BaPtSn3 [I4mm] by WC → DOS within ~0.2 eV of E_F 0.343 states/eV per atom
rhombohedral BaIrNiCu intermetallic [R3m, no. 160], (0001) plane strained biaxially by -0.8% by r2SCAN+rVV10 → DOS within ~0.2 eV of E_F 0.495 states/eV per atom, energy difference ΔE with respect to the unstrained lattice 2.609 meV per atom, mean in-plane normal stress in the tension-positive convention -2.573 GPa
NiPtCuAl [Pmmm], on the lattice of AgPtCuAl by HSE06 hybrid DFT → DOS within ~0.2 eV of E_F 0.294 states/eV per atom, spin polarization near the Fermi level -4.39 %, largest atomic spin magnetic moment 0.927 μB
cubic barium magnesium oxide (Ba3MgO) [Pm-3m, no. 221], (001) plane strained biaxially by +1% by r2SCAN meta-GGA → DOS within ~0.2 eV of E_F 0.899 states/eV per atom, energy difference ΔE with respect to the unstrained lattice 0.461 meV per atom, mean in-plane normal stress in the tension-positive convention 0.227 GPa
rhombohedral BaPtSn2 intermetallic [R-3m, no. 166] by HSE06 hybrid DFT → DOS within ~0.2 eV of E_F 0.311 states/eV per atom, mean carrier speed at the Fermi energy 7.948 10⁵ m/s
orthorhombic La6Cu3Ni intermetallic [Amm2, no. 38], [010] axis strained uniaxially by +1% by HSE06 hybrid DFT → DOS within ~0.2 eV of E_F 0.802 states/eV per atom, energy difference ΔE with respect to the unstrained lattice 0.372 meV per atom, longitudinal stress in uniaxial tension (+) or compression (−) 0.487 GPa
tetragonal Ti2Ir intermetallic [I4/mmm, no. 139] by HSE06 hybrid DFT → DOS within ~0.2 eV of E_F 0.315 states/eV per atom, mean carrier speed at the Fermi energy 5.548 10⁵ m/s, G_Hill 126.7 GPa, Hill Young's modulus E_H 315.5 GPa, elastic constant C11 396.9 GPa, elastic constant C12 109.5 GPa
cubic Ir2Au intermetallic [Fd-3m, no. 227] by AM05 → DOS within ~0.2 eV of E_F 1.855 states/eV per atom, spin polarization near the Fermi level -4.76 %, largest atomic spin magnetic moment 0.135 μB
rhombohedral barium lanthanum telluride (BaLaTe2) [R-3m, no. 166], (0001) plane strained biaxially by +2% by SOGGA → DOS within ~0.2 eV of E_F 0.486 states/eV per atom, mean carrier speed at the Fermi energy 5.470 10⁵ m/s, energy difference ΔE with respect to the unstrained lattice 4.546 meV per atom, mean in-plane normal stress in the tension-positive convention 1.012 GPa
CuRh2Pt [I-4m2] by r2SCAN meta-GGA → DOS within ~0.2 eV of E_F 0.845 states/eV per atom, mean carrier speed at the Fermi energy 3.289 10⁵ m/s, isotropically averaged Drude plasma energy 4.950 eV, unscreened plasma energy in the basal plane 5.585 eV, c-axis Drude plasma frequency 3.335 eV, direction-averaged ρλ 10.33 10⁻¹⁶ Ω m²
tetragonal TaNi2Cu intermetallic [P4/mmm, no. 123] by DFT-LDA → DOS within ~0.2 eV of E_F 1.059 states/eV per atom, mean carrier speed at the Fermi energy 2.294 10⁵ m/s
tetragonal TiPd2Cu intermetallic [I4/mmm, no. 139] by r2SCAN meta-GGA → DOS within ~0.2 eV of E_F 0.463 states/eV per atom, mean carrier speed at the Fermi energy 4.246 10⁵ m/s, isotropically averaged Drude plasma energy 4.270 eV, unscreened plasma energy in the basal plane 3.802 eV, direction-averaged ρλ 13.18 10⁻¹⁶ Ω m², ab-plane ρ × λ 17.00 10⁻¹⁶ Ω m²